Calculated properties

## Mg-on-Li substitutional defect at the 180° ferroelectric domain wall parallel to (11-20) in R3c LiNbO₃, Y-type wall, q = +1, defect at (0.25, 0.25, 0.25) in the rhombohedral cell of the paraelectric parent, 82 Å² of wall per defect
r2SCAN on r2SCAN+rVV10 geometries results
remark: not checked against measurements; uncorrected for its images' field, which can attract the wall
barrier for the wall to step through the defect (easier direction): 0.478 eV
barrier for the wall to step through the defect (harder direction): 0.530 eV
highest overall climb for the wall to pass the defect (easier direction): 0.585 eV
highest overall climb for the wall to pass the defect (harder direction): 0.588 eV

## Hi⁺ bonded to O at the 180° domain boundary on the (100) plane in polar Pca2₁ Hf₀.₅Zr₀.₅O₂, with the tetragonal pattern reversed and the polar layers in register, cations ordered in planes that alternate along c, charge +1, defect at (0.25, 0.75, 0.25) of the non-polar parent's cell, 3-fold O site, one defect per 51 Å² of wall, wall moving with oxygen crossing the cation plane
r2SCAN on r2SCAN+rVV10 geometries results
remark: not checked against measurements; uncorrected for its images' field, which can attract the wall
barrier for the wall to step through the defect (easier direction): 0.013 eV
barrier for the wall to step through the defect (harder direction): 0.236 eV
highest overall climb for the wall to pass the defect (easier direction): 0.468 eV
highest overall climb for the wall to pass the defect (harder direction): 0.480 eV

## 180° domain wall on (010) in ferroelectric orthorhombic Pca2_1 HfO₂ with N substituted for O at the wall, with the tetragonal pattern reversed and the polar layers in register, which is locally Pbca, charge -1, defect at (0.25, 0.25, 0.25) of the non-polar parent's cell, 4-fold O site, one defect per 53 Å² of wall, wall moving with oxygen staying in its cation tetrahedron
PBEsol on r2SCAN+rVV10 geometries results
remark: not checked against measurements; uncorrected for its images' field, which can attract the wall
barrier for the wall to step through the defect (easier direction): 2.100 eV
barrier for the wall to step through the defect (harder direction): 2.107 eV
highest overall climb for the wall to pass the defect (easier direction): 2.103 eV
highest overall climb for the wall to pass the defect (harder direction): 2.107 eV

## 180° domain wall on (110) in ferroelectric orthorhombic Pca2_1 Hf₀.₅Zr₀.₅O₂ with Zr substituted for Hf at the wall, with the tetragonal pattern reversed and the polar layers in register, cations ordered in planes that alternate along c, charge 0, defect at (0, 0, 0) of the non-polar parent's cell, one defect per 74 Å² of wall, wall moving with oxygen crossing the cation plane
r2SCAN on r2SCAN+rVV10 geometries results
remark: not checked against measurements; depends on the cell's width
barrier for the wall to step through the defect (easier direction): 0.227 eV
barrier for the wall to step through the defect (harder direction): 0.228 eV
highest overall climb for the wall to pass the defect (easier direction): 0.263 eV
highest overall climb for the wall to pass the defect (harder direction): 0.263 eV
barrier for the same area of wall without the defect: 0.262 eV